Simulation summary

zinc-blende indium phosphide [F-43m], carbon–carbon defect pair (C_P–C_P) by DFT-r2SCAN -> minimum energy found with respect to the nearest pair for charge -2 and defect–defect distance 5.91 Å -0.14 eV
monoclinic LuYO2(O2) [Cm], (100)-oriented surface, O termination above O and Y, from the bulk band edges by DFT-HSE06 -> conduction band minimum below the vacuum level 1.1 eV
VWMo2 [Fm-3m], (110) surface, ending in VWMo2 over VWMo2 by DFT-r2SCAN -> WF 4.7 eV
rhombohedral Sr6YSc(BO3)6 [R-3], (10-11)-oriented surface, half a plane of ScO2 termination above O by DFT-r2SCAN -> out-of-plane displacement of outer scandium atoms (positive away from the slab centre) -0.07 Å
tetragonal CsAgF3 [I4/mcm], (110)-oriented surface, half a plane of Cs termination above F by DFT-r2SCAN -> on-site magnetic moment μ of the outermost Ag atoms 0.42 μ_B
SrLaInO4 [Pca21], La vacancy by r2SCAN with HSE06 band edges -> (3+/1+) CTL above the VBM 0.10 eV, (3+/1+) CTL below the CBM 4.21 eV, (1+/0) CTL above the VBM 0.84 eV, (1+/0) CTL below the CBM 3.47 eV, (2−/3−) CTL above the VBM 1.31 eV, (2−/3−) CTL below the CBM 3.00 eV
orthorhombic Sr2CaRh [Cmcm] by r2SCAN+rVV10 -> basal spacing of the crystal 6.73 Å, min. interlayer contact length 4.20 Å
Ga4SiO8 [C2/m], Al on Si's site by r2SCAN with HSE06 band edges (remark: further charges may be stable) -> ZPL energy for electron capture by the 0 charge state 3.35 eV, E_rel (e⁻ capture at q = 0) 1.27 eV, mean energy of the phonons coupled to electron capture by a center of charge 0 69 meV, lower limit of the Huang-Rhys parameter for electron capture at q = 0 18.5, classical barrier for nonradiative electron capture in the 0 charge state 0.85 eV, PL band maximum ħω_max for radiative capture of a CBM electron in charge state 0 2.08 eV
BaLu2O4 [Pnma], interstitial Lu by DD-RSH-CAM (remark: further charges may be stable) -> (3+/2+) CTL above the VBM 5.34 eV, (3+/2+) CTL below the CBM 0.72 eV
beta-silicon nitride, boron–titanium defect pair (B_Si–Ti_Si) by DFT-HSE06 -> E_b (Fermi level at the valence band maximum, positive means attraction) 0.20 eV, E_b (Fermi level in the middle of the gap, positive means attraction) 0.22 eV, E_b (Fermi level at the conduction band minimum, positive means attraction) -0.65 eV, E_b (neutral defects, positive means attraction) 0.20 eV
Co4Ga3Al [P4/mmm], (110) surface, ending in Co4Ga3Al over Co4Ga3Al by DFT-r2SCAN -> specific surface energy 1.8 J m-2
monoclinic Ti6C3N2 [C2/m], (10-1)-oriented surface, Ti termination above Ti4C3N2 by DFT-r2SCAN -> specific surface energy 1.9 J m-2
boron oxide-II, native oxygen interstitial, in the growth that favours it most by r2SCAN with HSE06 band edges -> formation energy (E_F = E_g/2) 3.00 eV
orthorhombic YAlO3 (yttrium orthoaluminate) [Pnma], (001)-oriented surface, 2 O termination above O by DFT-r2SCAN -> occupied surface-state energy relative to the VBM 0.48 eV, empty surface state depth below E_C 1.66 eV, isotropic surface stress f (tensile positive) 2.8 N/m
Ca2NF [Fd-3m], (210) surface, ending in Ca over Ca2N2F2, from the bulk band edges by DFT-HSE06 -> valence band maximum below the vacuum level 3.3 eV
tetragonal germanium dioxide, arsenic–vacancy defect pair (As_Ge–V_Ge) by DFT-r2SCAN (remark: As_Ge–v_Ge can rearrange into a lower defect) -> (2−/3−) CTL above the VBM 0.95 eV
orthorhombic La3ZnO [Imma], (011)-oriented surface, half a plane of O termination above La by r2SCAN+rVV10 -> out-of-plane displacement of outer oxygen atoms (positive away from the slab centre) -0.44 Å
Cu3Au-type Mn3Rh, (110)-oriented surface, 2 Mn termination above MnRh by DFT-r2SCAN -> WF 3.8 eV
thortveitite-type manganese pyroarsenate, (110)-oriented surface, 2 O termination above Mn, from the bulk band edges by DFT-HSE06 -> conduction band minimum below the vacuum level 3.5 eV
Au2Sb3Xe2F19 [P-1], (11-1) surface, ending in F over F and F by r2SCAN+rVV10 -> isotropic surface stress f (tensile positive) 0.1 N/m
orthorhombic Zn(NH3)CO3 [Pna21], gadolinium incorporated on the zinc sublattice by r2SCAN+rVV10 with HSE06 band edges -> unpaired electron count excluding 4f shells at charge +1 0.00, unpaired electron count excluding 4f shells at charge 0 1, unpaired electron count excluding 4f shells at charge -1 0.00
triclinic Gd4Zr3O12 [P-1], (01-2)-oriented surface, 2 O termination above O, from the bulk band edges by DFT-r2SCAN -> conduction band minimum below the vacuum level 1.9 eV
orthorhombic ZrTa2C3 [Immm], (001)-oriented surface, half a plane of ZrC termination above TaC by DFT-r2SCAN -> isotropic surface stress f (tensile positive) 2.6 N/m
orthorhombic Cs2Al2Si3O10 [Fdd2], (010)-oriented surface, AlO termination above O by DFT-r2SCAN -> specific surface energy 0.8 J m-2
Cd4Te3Se [P-43m], neutral Se vacancy, Se-rich by r2SCAN+rVV10 -> energy of formation 3.1 eV
rhombohedral RhGeTe3 [R-3], rhodium-site vacancy by r2SCAN+rVV10 with HSE06 band edges (remark: further charges may be stable) -> number of unpaired electrons in the -1 charge state 0.00, number of unpaired electrons in the -2 charge state 1
trigonal Nb3SBr7 [P3m1], hydrogen interstitial by DFT-HSE06 -> (1+/0) CTL above the VBM 0.73 eV, (1+/0) CTL below the CBM 0.88 eV, (0/1−) CTL above the VBM 1.37 eV, (0/1−) CTL below the CBM 0.24 eV
SrIrP [P213], (100) surface, ending in P over Sr by DFT-r2SCAN -> specific surface energy 1.3 J m-2
monoclinic Li6Ho(BO3)3 [P21/c], lithium-site vacancy, site 4e at 0.43 0.0 0.32 by DFT-HSE06 (remark: further charges may be stable; 4f levels left out) -> (0/1−) CTL above the VBM 0.67 eV, (0/1−) CTL below the CBM 5.92 eV
tetragonal MgZnSe2 [P-4m2], antisite selenium on the zinc sublattice by r2SCAN+rVV10 with HSE06 band edges -> (2+/1+) CTL above the VBM 0.35 eV, (2+/1+) CTL below the CBM 2.59 eV, (1+/0) CTL above the VBM 0.79 eV, (1+/0) CTL below the CBM 2.15 eV, (0/1−) CTL above the VBM 1.90 eV, (0/1−) CTL below the CBM 1.04 eV
MgZnSeS [P3m1], Li on Zn's site by DD-RSH-CAM -> (1+/1−) CTL above the VBM 0.90 eV, (1+/1−) CTL below the CBM 2.75 eV
monoclinic zirconia [P21/c], magnesium–yttrium defect pair (Mg_Zr–Y_Zr) by DFT-HSE06 -> (0/1−) CTL above the VBM 1.11 eV, (0/1−) CTL below the CBM 4.10 eV, (1−/3−) CTL above the VBM 1.58 eV, (1−/3−) CTL below the CBM 3.63 eV